DFT results

* Sc6Ru4Ir [Imm2]: BEEF-vdW density of states within about 0.4 eV of the Fermi level 0.656 states/eV per atom, energy of mixing from Sc6Ir5 and Sc6Ru5 in the Immm structure 0.155 meV/atom
* RhScLaSi$_2$ [I-4m2, no. 119], neutral Rh antisite on the Sc site, 25 atoms per supercell: HSE03 density of states within about 0.4 eV of the Fermi level 0.331 states/eV per atom
* Ba5Ca [Amm2], neutral Ca vacancy, 36-atom cell: DFT-PBEsol density of states within about 0.4 eV of the Fermi level 1.633 states/eV per atom
* SnHgCu$_2$S$_3$Te [Cm, no. 8], Se dopant on a S site (site 2 of 2), on 1 of 12 sublattice sites: DFT-r2SCAN density of states within about 0.4 eV of the Fermi level 0.129 states/eV per atom
* Sc6CuTe2 [P-62m], neutral Cu-on-Te antisite, 27-atom cell: DFT-r2SCAN density of states within about 0.4 eV of the Fermi level 1.146 states/eV per atom
* Sn5Te7 [P-3m1], In substituting for Sn (site 2 of 3), 1 in 15: SCAN+rVV10 density of states within about 0.4 eV of the Fermi level 0.464 states/eV per atom
* ZnY$_8$P$_3$Te$_4$ [R-3m, no. 166], As dopant on a P site, on 1 of 6 sublattice sites: DFT-PBEsol density of states within about 0.4 eV of the Fermi level 0.440 states/eV per atom
* RuNi$_3$Co$_2$ [P4/mmm, no. 123]: DFT-PBEsol density of states within about 0.4 eV of the Fermi level 1.333 states/eV per atom, spin polarisation near the Fermi level -46.13 %, largest spin moment on one atom 1.721 μB, magnetocrystalline anisotropy (positive for an easy axis) 0.054 meV/atom, magnetocrystalline anisotropy per volume (positive for an easy axis) 0.787 MJ/m³, orbital moment of the most magnetic element 0.092 μB
* La$_6$GeBi$_2$Te$_3$ [C2/m, no. 12]: HISS density of states within about 0.4 eV of the Fermi level 0.300 states/eV per atom
* SrAg2Al5 [Immm], Cd substituting for Ag, 1 in 8: DFT-r2SCAN density of states within about 0.4 eV of the Fermi level 0.280 states/eV per atom
* PtFrF$_6$ [R-3m, no. 166]: DFT-r2SCAN density of states within about 0.4 eV of the Fermi level 0.972 states/eV per atom
* Ga$_8$Ru$_3$Y$_3$ [C2/m, no. 12]: SCAN+rVV10 density of states within about 0.4 eV of the Fermi level 0.492 states/eV per atom
* AlTi$_3$C [R-3m, no. 166]: DFT-PBEsol density of states within about 0.4 eV of the Fermi level 0.661 states/eV per atom
* Ca3PdZn8 [C2/m]: DFT-HSE06 density of states within about 0.4 eV of the Fermi level 0.350 states/eV per atom
* InCu$_3$ [C2/m, no. 12], Al dopant on an In site, on 1 of 8 sublattice sites: DFT (LDA) density of states within about 0.4 eV of the Fermi level 0.277 states/eV per atom
* Sc2TiN3 [I4/mmm], B substituting for N (next to 5 Sc and 1 Ti), 1 in 15: DFT-PBEsol density of states within about 0.4 eV of the Fermi level 0.190 states/eV per atom
* Cu$_2$AgI$_4$ [P-42m, no. 111]: r2SCAN-L density of states within about 0.4 eV of the Fermi level 0.831 states/eV per atom
* PdSrPO$_5$ [C2/c, no. 15], neutral O vacancy (site 3 of 3), 32 atoms per supercell: DFT (LDA) density of states within about 0.4 eV of the Fermi level 0.315 states/eV per atom
* Sn$_2$Pd$_9$Hf [P4/mmm, no. 123], neutral Hf antisite on the Pd site (site 1 of 4), 24 atoms per supercell: r2SCAN+SOC density of states within about 0.4 eV of the Fermi level 0.424 states/eV per atom
* AuV$_4$SiC$_2$ [P-6m2, no. 187], neutral vanadium antisite on the Au site, 32 atoms per supercell: rMS-RPBEl density of states within about 0.4 eV of the Fermi level 0.681 states/eV per atom
* CaZnSn [F-43m], Cd substituting for Sn, 1 in 8: DFT-HSE06 density of states within about 0.4 eV of the Fermi level 0.193 states/eV per atom
* Ni$_3$IrSe$_8$, 2D slab: DFT-PBEsol density of states within about 0.4 eV of the Fermi level 0.514 states/eV per atom
* Ni2B [Pnma]: MS1 density of states within about 0.4 eV of the Fermi level 0.600 states/eV per atom
* Cu$_3$Ag$_5$ [P4/mmm, no. 123], Au dopant on an Ag site (site 2 of 3), on 1 of 20 sublattice sites: DFT-r2SCAN density of states within about 0.4 eV of the Fermi level 0.281 states/eV per atom